DFT results

F_O in amorphous In-Zn oxide (In:Zn = 1:1), at an O site originally bonded to In at 2.08 Å, In at 2.12 Å, In at 2.15 Å, Fermi level at the conduction band minimum, against ½F2 and ½O2 by HSE06 (relaxed in HSE06) (remark: a learned potential made the glass; not checked against measurements; one site in one model; may include the glass's own relaxation) → defect formation energy, q = +1 -1.29 eV, defect formation energy, q = -1 -0.31 eV
one N atom replacing one O atom in amorphous In-Ga-Zn oxide (In:Ga:Zn atomic ratio 1:1:4), at an O site originally bonded to Zn at 1.87 Å, Zn at 1.92 Å, Zn at 1.93 Å, In at 2.24 Å, Fermi level at the conduction band minimum, against ½N2 and ½O2 by DD-PBE0 (remark: a learned potential made the glass; not checked against measurements, and a related check on crystals missed; one site in one model) → defect formation energy, q = +1 5.90 eV, defect formation energy, q = -1 3.86 eV
SiClN(CH3)2* on Si-terminated NbSi2(10-12) by optB88-vdW//rev-vdW-DF2 (remark: the same calculation in rev-vdW-DF2 missed its lab check) → formation energy, gas references CH4, NH3, SiH4, HCl and H2 -0.71 eV
vacant O site near the boundary between non-crystalline HfO2 and non-crystalline InGa3Zn2O8, 4.0 Å into the amorphous InGa3Zn2O8 from interface 2, at a site bonded to 1 Ga + 3 In, Fermi level at the VBM of amorphous InGa3Zn2O8, against O2 molecules by HISS (remark: one site in one model; includes a wider rearrangement of the stack; not converged with the cell's size; not checked against measurements) → formation energy (q = 0) 2.94 eV
adsorbed CH3C(O)N on Co(0001) by optB88-vdW//rev-vdW-DF2 (remark: the same calculation in rev-vdW-DF2 missed its lab check) → formation energy ΔEf with respect to gaseous CH4, NH3, H2O and H2 1.72 eV
atomic H adsorbed on Al/Sc-terminated Al3Sc(111) precovered with 6.9 H per nm², 2.03 nm² cell by optB88-vdW//rev-vdW-DF2 (remark: the same calculation in rev-vdW-DF2 missed its lab check on clean surfaces; the search may have missed a lower arrangement of the layer) → formation energy relative to H2(g) -0.18 eV
an O vacancy near the interface of SiO2 on Si0.5Ge0.5(001) strained to Si, 0.7 Å into the amorphous SiO2 from interface 2, at a site bonded to 2 Si, Fermi level at the VBM of Si0.5Ge0.5, against O2 molecules by DFT-r2SCAN (remark: one site in one model; includes a wider rearrangement of the stack; the carrier is trapped on other atoms nearby; not checked against measurements) → formation energy (q = -1) 7.56 eV
N2 molecule at an interstitial site in amorphous InGaZnO with an In:Ga:Zn ratio of 5:1:3, at a site beside a void where it rests at charge 0 as an N2 molecule, with N bonded to no metal, and N bonded to Zn at 2.40 Å, Fermi level at the conduction band minimum, against N2 gas by DFT-r2SCAN (remark: a learned potential made the glass; not checked against measurements; without dispersion; one site in one model) → defect formation energy, q = 0 1.44 eV
Hf(HCl)(NH)Cl2 adsorbed on the Hf/N termination of HfN(100) by RPBE//rev-vdW-DF2 (remark: the same calculation in rev-vdW-DF2 missed its lab check) → formation energy referenced to solid Hf and gas-phase HCl, NH3 and H2 -4.48 eV
MoCpN(CO)2 adsorbed on Mo(110) by rev-vdW-DF2 (remark: this method missed its lab check) → ΔE_form, energy zero set by solid Mo and CH4, H2O, NH3 and H2 gases 3.62 eV
an O vacancy holding one H in amorphous InGaZnO4 (cooled at 3 K/ps), mean over sites, Fermi level at the conduction band minimum, against ½O2 and ½H2 by HSE06 (relaxed in HSE06) (remark: a learned potential made the glass; not checked against measurements; some of its traps are shallow in r2SCAN, and may ionise in a larger cell) → defect formation energy, q = -1 4.59 eV
CHCHCHC adsorbed on the Co/Si termination of CoSi(100) by r2SCAN+rVV10//rev-vdW-DF2 (remark: the same calculation in rev-vdW-DF2 missed its lab check; the slab's lower magnetic state isn't used) → formation energy relative to CH4(g) and H2(g) 4.73 eV
an interstitial N2 molecule in amorphous In-Ga-Zn oxide (In:Ga:Zn = 3:2:1), at a site beside a void where it rests at charge 0 as an N2 molecule, with N bonded to no metal, and N bonded to no metal, Fermi level at the conduction band minimum, against N2 gas by DFT-HSE06 (remark: a learned potential made the glass; not checked against measurements; without dispersion; one site in one model) → defect formation energy, q = 0 1.63 eV
oxygen vacancy near the interface between Al2O3 and As-terminated In0.5Ga0.5As(001), 4.1 Å into the amorphous Al2O3 from interface 1, the upper As-terminated (001) face of In0.5Ga0.5As against Al2O3, at a site bonded to 3 Al, Fermi level at the VBM of In0.5Ga0.5As, against O2 molecules by HISS (remark: one site in one model; not converged with the cell's size; not checked against measurements) → formation energy (q = 0) 6.63 eV
adsorbed BBB on Ru(0001) by r2SCAN+rVV10//rev-vdW-DF2 (remark: the same calculation in rev-vdW-DF2 missed its lab check) → formation energy relative to BH3(g) and H2(g) -4.30 eV
interstitial H in amorphous In-Ga-Zn oxide (In:Ga:Zn = 3:1:1), mean over 13 sites with 2 In around the site, Fermi level at the conduction band minimum, against ½H2 by DFT-HSE06 (remark: a learned potential made the glass; not checked against measurements) → formation energy in charge state -1 (hydride configurations only for charge -1) 1.24 eV
Ti(CH2)(CH3)Cp2 adsorbed on Si-terminated C49-TiSi2(021) (axes a < c < b) by optB88-vdW//rev-vdW-DF2 (remark: the same calculation in rev-vdW-DF2 missed its lab check) → formation energy E_f with respect to solid titanium and gaseous CH4 and H2 9.90 eV
interstitial F in amorphous Ga-Zn oxide (Ga:Zn = 1:5), at a site where it rests at charge -1 as a fluoride ion, with F bonded to Ga at 1.99 Å, Zn at 2.05 Å, Zn at 2.27 Å, Fermi level at the conduction band minimum, against ½F2 by DFT-r2SCAN (remark: a learned potential made the glass; not checked against measurements; one site in one model) → defect formation energy, q = -1 -3.49 eV
SiHF2* on Si-terminated PtSi(011) (setting with b < a < c) by RPBE//rev-vdW-DF2 (remark: the same calculation in rev-vdW-DF2 missed its lab check) → reaction energy to form it from the gases HF, SiH4 and H2 -2.72 eV
Ti(CH3)2Cl2* on Al-terminated Al3Ti(110) by r2SCAN+rVV10//rev-vdW-DF2 (remark: the same calculation in rev-vdW-DF2 missed its lab check) → formation energy referenced to solid Ti and gas-phase CH4, HCl and H2 -3.41 eV
O vacancy near the SiO2/GaN interface, polar faces of GaN, 4.4 Å into the amorphous SiO2 from interface 1, the Ga face, (0001), of GaN against SiO2, at a site bonded to 2 Si, Fermi level at the VBM of GaN, against O2 molecules by DFT-r2SCAN (remark: one site in one model; not checked against measurements) → formation energy (q = 0) 5.85 eV
N_O in amorphous In-Ga oxide (In:Ga = 2:1), at an O site originally bonded to Ga at 1.90 Å, In at 2.03 Å, In at 2.18 Å, Fermi level at the conduction band minimum, against ½N2 and ½O2 by DFT-r2SCAN (remark: a learned potential made the glass; not checked against measurements, and a related check on crystals missed; one site in one model) → defect formation energy, q = +1 4.76 eV, defect formation energy, q = -1 4.80 eV
cyclo[CH2CHCHCHCHCH] adsorbed on Cu(111) by r2SCAN+rVV10//rev-vdW-DF2 (remark: the same calculation in rev-vdW-DF2 missed its lab check) → formation energy relative to CH4(g) and H2(g) 6.54 eV
Mo(HCl)NCl adsorbed on Mo/N-terminated β-Mo2N(001) by RPBE//rev-vdW-DF2 (remark: the same calculation in rev-vdW-DF2 missed its lab check) → formation energy referenced to solid Mo and gas-phase HCl, NH3 and H2 -0.48 eV
AlFI adsorbed on Al-terminated γ-TiAl(110) by r2SCAN+rVV10//rev-vdW-DF2 (remark: the same calculation in rev-vdW-DF2 missed its lab check; the slab's lower magnetic state isn't used) → formation energy referenced to solid Al and gas-phase HF, HI and H2 -4.00 eV
interstitial F in amorphous In-Ga-Zn-O with an In:Ga:Zn atomic ratio of 1:3:2, at a site where it rests at charge -1 as a fluoride ion, with F bonded to Zn at 2.03 Å, Ga at 2.03 Å, Fermi level at the conduction band minimum, against ½F2 by DFT-r2SCAN (remark: a learned potential made the glass; not checked against measurements; one site in one model) → defect formation energy, q = -1 -3.42 eV
BOC(CF3)(CHC(CF3)(O)) adsorbed on Ir(211) by r2SCAN+rVV10//rev-vdW-DF2 (remark: the same calculation in rev-vdW-DF2 missed its lab check) → formation energy, gas references BH3, H2O, CH4, HF and H2 5.23 eV
a Si vacancy near the interface of SiO2 on Si(001) (model 3), 3.3 Å into the Si from interface 2, at a site bonded to 4 Si, Fermi level at the VBM of Si, against Si by DFT-r2SCAN (remark: one site in one model; the defect moves or rebonds away from this site; a nearby site is lower; not checked against measurements) → formation energy (q = +1) 3.44 eV
H atom adsorbed on Rh(111) at an I precoverage of 3.0 nm⁻², 1.01 nm² cell by optB88-vdW//rev-vdW-DF2 (remark: the same calculation in rev-vdW-DF2 missed its lab check on clean surfaces) → formation energy relative to H2(g) -0.43 eV, ΔΔE_ads vs. clean surface (positive = weaker binding) 0.03 eV
interstitially incorporated N2 molecule in amorphous indium-zinc oxide (In:Zn molar ratio of 5:1), at a site beside a void where it rests at charge 0 as an N2 molecule, with N bonded to In at 2.53 Å, and N bonded to no metal, Fermi level at the conduction band minimum, against N2 gas by HISS (remark: a learned potential made the glass; not checked against measurements; without dispersion; one site in one model) → defect formation energy, q = 0 1.09 eV
interstitial H in amorphous In-Ga-Zn-O with an In:Ga:Zn atomic ratio of 4:2:3, mean over 8 sites with 2 In around the site, Fermi level at the conduction band minimum, against ½H2 by DFT-HSE06 (remark: a learned potential made the glass; not checked against measurements) → formation energy in charge state -1 (hydride configurations only for charge -1) 1.17 eV
SiF2N(CH3)2* on Si-terminated IrSi(011) (setting with b < a < c) by rev-vdW-DF2 (remark: this method missed its lab check) → formation energy, gas references CH4, NH3, SiH4, HF and H2 -3.55 eV